HgZn2Te3 in Cc by DFT-HSE06 => calculated minimum direct band gap 1.44 eV, calculated E_gap with SO coupling 1.14 eV
NiLi₂O₃ in C2/m, monoclinic by r2SCAN+U+rVV10 => effective hole mass m_h* along the direction of smallest mass 1.56 mₑ, hole effective mass in the heaviest direction 6.32 mₑ, abs(E_v↑ − E_v↓) 0.00 eV, energy separation between the highest and second-highest valence bands at the VBM k-point 0.21 eV
monoclinic Al₂SrO₄ by DFT-r2SCAN => density 3.56 g/cm^3, ΔE vs. competing phases -7 meV/atom, cohesion energy 6.23 eV atom⁻¹
AgBO₂ (1 0 0) surface in Cc, monoclinic by DFT-r2SCAN => γ_surf 0.41 J/m2
Na4CrO4 in P-1 by DFT-r2SCAN => V/N 13.5 Å^3/atom
rock-salt YS in Fm-3m, face: (1 1 1), rich: S by r2SCAN+rVV10 => surface formation energy of the most stable termination of the (111) facet at the upper limit of the sulfur chemical potential 0.83 J/m2, work function of the energetically preferred (111) termination in the sulfur-rich limit 5.15 eV
ZrHf₇O₁₆ (0 1 1̄) surface in P1, triclinic by DFT-r2SCAN => γ_surf 1.44 J/m2
Zn3BeTe4 in P-43m by QSGW with the vertex => fundamental gap from vertex-corrected quasiparticle self-consistent GW 3.20 eV, minimum vertical gap E_g,dir at the vertex-corrected QSGW level 3.20 eV